Computed values

1. ReGe2 in C2/m, monoclinic: DFT-r2SCAN Re-5d N(E_F) per eV per Re atom 0.87, Ge-4s N(E_F) per eV per Ge atom 0.022, Ge-4p N(E_F) per eV per Ge atom 0.10
2. Li2Mg3H8 in Cmce, orthorhombic: r2SCAN shifted to the HSE06 gap long-wavelength limit of the optical refractive index n_∞ 1.77, ion-clamped dielectric constant 3.12, n(589 nm) 1.81, static electronic birefringence 0.014, optical birefringence at 589 nm 0.016, Abbe's number 24
3. Rb3ScCr2S6 in C2/m, monoclinic: DFT-r2SCAN 300 K effective density of valence-band states N_V 1.5e+20 cm^-3, E(VB) − E(VB−1) in the spin channel of the valence-band maximum 0.00 eV, separation of the valence-band edges of the two spin channels 0.15 eV
4. LaFeSn3 in I4mm, tetragonal: DFT-r2SCAN first-neighbor distance r(Fe–Sn) 2.49 Å, first-neighbor distance r(La–Fe) 3.37 Å
5. Ti5Ta5Mo2 in C2/m, monoclinic: DFT-r2SCAN average atomic basin volume of titanium from Bader analysis 11.8 Å^3, average atomic basin volume of tantalum from Bader analysis 20.1 Å^3, average atomic basin volume of molybdenum from Bader analysis 23.2 Å^3
6. AuIr5S8 in F-43m, cubic: DFT-r2SCAN plasma frequency 1.34 eV, rms Fermi velocity ⟨v_F²⟩^(1/2) 1.73 ×10⁵ m/s, product of resistivity and mean free path 51.0 ×10⁻¹⁶ Ω m², degree of transport spin polarisation 100 %
7. Sr2AgAuAs2 in P-6m2, hexagonal: r2SCAN+rVV10 Fermi-level DOS including spin-orbit effects 0.017 per eV per atom
8. C7H12N2O3 in P-1, triclinic: r2SCAN+rVV10 shifted to the HSE06 gap direct absorption onset at α = 1 μm⁻¹ 5.89 eV, computed absorption onset energy minus bandgap 0.23 eV, direct absorption onset at α = 10 μm⁻¹ 6.48 eV, α_dir(589 nm) 0.00 per μm, ideal solar conversion efficiency of a 0.5 micron thick PV cell without phonon-assisted absorption 0.0 %
9. La2YCu6 in P6/mmm, hexagonal: DFT-r2SCAN colour parameter L* 83, a* 13, b* 19, C* value in CIELAB color space 22
10. MgIr6P4 in P-6m2: DFT-r2SCAN ε_2^inter(0.5 eV) 38, ε_2^inter(0.75 eV) 31, ε_2^inter(1 eV) 22, ε_2^inter(1.25 eV) 15, ε_2^inter(1.5 eV) 14, ε_2^inter(2 eV) 12
11. La3P2S in P-3m1, trigonal: r2SCAN+rVV10 ε_2^inter(3 eV) 5.5, ε_2^inter(5 eV) 6.4
12. Sc3InO2 in Pmmn, orthorhombic: DFT-r2SCAN (remark: metallic, and in good metals electrons carry most of the heat) ratio of bulk modulus to shear modulus 2.60, longitudinal wave velocity 5.30 km s⁻¹, transverse speed of sound 2.67 km s⁻¹, average speed of sound 2.99 km s⁻¹, θ_D 340 K, κ_L,min 0.86 W m-1 K-1